Calculated properties

We ran DFT (r2SCAN) on Ba2ZnSn intermetallic [Fm-3m] and found that its occupation n_5p per Ba atom is 6.0, its barycentre of the filled part of the Ba 5p band referenced to the Fermi energy is -14.20 eV, its occupation n_3d per Zn atom is 10, its barycentre of the filled part of the Zn 3d band referenced to the Fermi energy is -7.60 eV, its occupation n_5s per Sn atom is 1.7 and its barycentre of the filled part of the Sn 5s band referenced to the Fermi energy is -6.62 eV.
We ran DFT (r2SCAN) on the 193Ir Mössbauer spectrum of iron iridium silicide (Fe5IrSi2) [P-4m2] and found that its isomer shift at Ir nuclei with respect to a metallic Ir absorber is 0.23 mm/s.